Computed values

- monoclinic Ga$_9$Ni$_{13}$ (space group C2/m), (20-1) slab, NSP calculation: r2SCAN surface energy 1.9 J/m²
- monoclinic Ta$_2$TiZnO$_8$ (space group P2), (11-1) slab: r2SCAN surface energy 1.2 J/m²
- rhombohedral YCa$_2$SbO$_6$ (space group R-3), (02-21) slab: r2SCAN (remark: may be polar) surface energy 1.5 J/m²
- CdGaBO4 (space group Pnma), (112) surface: r2SCAN surface energy 1.0 J/m²
- Ba2Mg2Al15 (space group R-3m), (01-12) surface: r2SCAN+rVV10 surface energy 0.9 J/m²
- orthorhombic Sb$_2$Se$_2$S (space group Pnma), (101) slab: r2SCAN+rVV10 surface energy 0.3 J/m²
- Co2Ni5 (space group C2/c), (201) surface: r2SCAN surface energy 2.2 J/m²
- tetragonal InMg$_2$AgTe$_4$ (space group I-42m), (211) slab: r2SCAN surface energy 0.4 J/m²
- orthorhombic Sn$_2$Ta (space group Fddd), (011) slab: r2SCAN surface energy 1.1 J/m²
- CaZnBi2 (space group I4/mmm), (105) surface: r2SCAN surface energy 0.4 J/m²
- Mo3NiB3 (space group Cmcm), (113) surface, no spin: r2SCAN surface energy 3.1 J/m²
- orthorhombic Cu$_4$LaSi$_2$ (space group Cmmm), (151) slab: r2SCAN surface energy 1.4 J/m²